Simulation summary

Task: estimate the r²SCAN+rVV10 result for tetragonal La2Ir2Sn (space group No. 127).
Answer: shear modulus 35 GPa and E 93 GPa

Q: What does r²SCAN+U give for monoclinic LiNiBO3 (space group No. 15)?
A: The shear modulus is 41 GPa and the E is 111 GPa.

Q: What does r²SCAN give for Mn4Co5Zn (space group P4/mmm)?
A: The shear modulus is 105 GPa and the E is 265 GPa.

Task: estimate the r²SCAN+U result for orthorhombic Mn16O31F (space group No. 42).
Answer: shear modulus 117 GPa and E 301 GPa

Q: What does r²SCAN give for orthorhombic Ti3NiN (space group No. 63)?
A: The shear modulus is 103 GPa and the E is 262 GPa.

Task: estimate the r²SCAN result for Cu2Au5In (space group I4/mmm).
Answer: shear modulus 28 GPa and E 78 GPa

Task: estimate the r²SCAN result for orthorhombic Mo3Rh4 (space group No. 71).
Answer: shear modulus 140 GPa and E 362 GPa

Q: What does r²SCAN give for orthorhombic SrCd4Sn2 (space group No. 65)?
A: The shear modulus is 13 GPa and the E is 35 GPa.

Task: estimate the GGA-PBEsol result for tetragonal Y5S4 (space group No. 87).
Answer: shear modulus 47 GPa and E 120 GPa

Task: estimate the r²SCAN result for tetragonal Mg4Ag3Tl (space group No. 123).
Answer: shear modulus 19 GPa and E 52 GPa

Task: estimate the r²SCAN result for monoclinic Pd13Ge2 (space group No. 12).
Answer: shear modulus 37 GPa and E 104 GPa

Task: estimate the r²SCAN result for orthorhombic TlSn2Te3 (space group No. 71).
Answer: shear modulus 15 GPa and E 40 GPa

Q: What does r²SCAN give for cubic ZnV2O4 (space group No. 227)?
A: The shear modulus is 72 GPa and the E is 191 GPa.

Q: What does r²SCAN give for pyrochlore Pr2Sn2O7?
A: The shear modulus is 92 GPa and the E is 236 GPa.

Task: estimate the r²SCAN+rVV10 result for monoclinic Ag3Bi8S13 (space group No. 12).
Answer: shear modulus 19 GPa and E 52 GPa

Task: estimate the r²SCAN+rVV10 result for cubic Tl3NbTe4 (space group No. 217).
Answer: shear modulus 7 GPa and E 20 GPa

Q: What does r²SCAN+U give for hexagonal CuCrO2 (space group No. 194)?
A: The shear modulus is 57 GPa and the E is 155 GPa.

Task: estimate the r²SCAN+rVV10 result for Mg3Hg2Se5 (space group C2).
Answer: shear modulus 15 GPa and E 41 GPa

Q: What does r²SCAN give for TaPt2 (space group Cmcm)?
A: The shear modulus is 85 GPa and the E is 231 GPa.

Q: What does r²SCAN+rVV10 give for Tl2Zn3F8 (space group R-3m)?
A: The shear modulus is 14 GPa and the E is 37 GPa.

Q: What does r²SCAN give for Nb48FeSi15 (space group P1)?
A: The shear modulus is 75 GPa and the E is 199 GPa.

Q: What does r²SCAN+rVV10 give for pyroxene-type BiGaO3?
A: The shear modulus is 45 GPa and the E is 117 GPa.

Task: estimate the r²SCAN+rVV10 result for cubic Sb4SiSe8 (space group No. 216).
Answer: shear modulus 6 GPa and E 18 GPa

Task: estimate the r²SCAN+rVV10 result for Hg7Cd8IrSe8S8 (space group P1).
Answer: shear modulus 14 GPa and E 39 GPa

Task: estimate the r²SCAN result for orthorhombic SmErO3 (space group No. 62).
Answer: shear modulus 72 GPa and E 188 GPa

Task: estimate the r²SCAN+rVV10 result for Pb6Se5 (space group C2/m).
Answer: shear modulus 17 GPa and E 46 GPa

Q: What does r²SCAN give for Lu3C2Sb (space group P63/mmc)?
A: The shear modulus is 47 GPa and the E is 122 GPa.

Q: What does r²SCAN give for orthorhombic CaIn2S4 (space group No. 74)?
A: The shear modulus is 23 GPa and the E is 62 GPa.

Q: What does r²SCAN give for monoclinic Pd3Pt4Zn (space group No. 12)?
A: The shear modulus is 59 GPa and the E is 164 GPa.

Q: What does r²SCAN+D4 give for monoclinic Mo7CS16 (space group No. 8)?
A: The shear modulus is 33 GPa and the E is 82 GPa.

Q: What does r²SCAN+rVV10 give for Bi2MnTe4 (space group R-3m)?
A: The shear modulus is 19 GPa and the E is 47 GPa.

Task: estimate the r²SCAN result for GdBiSe3 (space group R3m).
Answer: shear modulus 15 GPa and E 36 GPa